Calculated properties

When PbMgS2 (P3m1) is calculated with optB86b-vdW, the directional harmonic mean hole mass ⟨1/m_h*⟩⁻¹ is 0.654 mₑ.
When PbSi5C3Ge3 (P3m1) is calculated with DFT (LDA) (remark: doubtful: it includes the strain energy of another functional's geometry), the formation energy from the elements is 0.3 eV atom⁻¹.
We ran DFT-PBEsol on Pb7SSe4Te2 (R-3m) (uniaxial strain ε = +1.6% along [11-20]) (remark: doubtful: the gap is so narrow that the bands may be inverted) and found that its effective mass of electrons is 0.12 mₑ.
We ran DFT-PBEsol on CaSiF6 (R-3) (uniaxial strain ε = -2% along [0001]) (remark: doubtful: the pseudopotential, basis or grid may have caused an error) and found that its V/N is 14 A^3/atom.